Calculated properties

## D022 NbAl3(1 0 0) surface in I4/mmm, 5.7 Å film
DFT-HSE06 results
calculated energy band gap: 0.0 eV
lab value: bulk NbAl3 (phase not stated): band gap 0 eV (metallic, no gap)

## TiTa2Nb5 in I4/mmm, Zr substituting for Ti, 1 in 4
r2SCAN+SOC results
density of states N(E) averaged over approximately E_F ± 0.4 eV: 1.454 states/eV per atom

## Mg4La2IrRh(0 1 0) surface in Amm2, 6.2 Å film
DFT-HSE06 results
remark: doubtful: it includes the strain energy of another functional's geometry
surface formation energy: 1.0 J m-2

## ordered Cd0.25Hg0.75Te in I-42m, neutral Hg vacancy (VHg) (site 1 of 2), 32-atom cell
DFT-r2SCAN results
avg. 1NN radial relaxation around the defect (+ outward, − inward): -0.253 angstrom
maximum change in position of a host atom: 0.258 angstrom

## CdGeBr4 in C2/m
N12 results
m_e*: 0.47 mₑ

## Y6ZnSe5 in C2/m
DFT-r2SCAN results
a: 7.106 angstrom
b-axis lattice constant: 12.28 angstrom
lattice parameter c: 7.088 angstrom

## Mn4FeNi3Ge4 in Imm2
DFT-PBEsol results
density of states N(E) averaged over approximately E_F ± 0.4 eV: 0.710 states/eV per atom
spin polarization ratio near the Fermi energy: -12.05 %
largest on-site spin moment: 2.603 Bohr magnetons
mixing enthalpy with respect to P63/mmc MnFeGe and P63/mmc MnNiGe: -5.501 meV atom⁻¹

## TaPtCu4 in F-43m, Zn substituting for Cu, 1 in 16
AM05 results
density of states N(E) averaged over approximately E_F ± 0.4 eV: 0.412 states/eV per atom